DFT results

We ran RPBE on the (0001) Na2MgPb surface (space group P6_3/mmc, hexagonal) and found that its RPBE E_ads(N2, molecular) is -0.07 eV.
We ran RPBE on the (100) La4GeSe3 surface (space group I4/mmm, tetragonal) and found that its RPBE E_ads(N2, molecular) is -0.17 eV.
We ran RPBE on the (130) Hf3Cu2Ge3 surface (space group Cmcm, orthorhombic) and found that its RPBE E_ads(N2, molecular) is -1.59 eV.
When the (0001) surface of Sm2Rh3Ge (space group R-3m) is calculated with RPBE, the RPBE E_ads(N2, molecular) is -0.56 eV.
When the (10-10) V4AlC3 MAX phase surface is calculated with RPBE, the RPBE E_ads(N2, molecular) is -0.35 eV.
We ran RPBE on the (103) BaAg2Ge2 surface (space group I4/mmm, tetragonal) and found that its RPBE E_ads(N2, molecular) is -0.09 eV.
We ran RPBE on the (0001) Ru4Ir3 surface (space group P6_3/m, hexagonal) and found that its RPBE E_ads(N2, molecular) is -0.27 eV.
We ran RPBE on the (10-10) surface of Hf2SiC (space group P63/mmc) and found that its RPBE E_ads(N2, molecular) is -0.58 eV.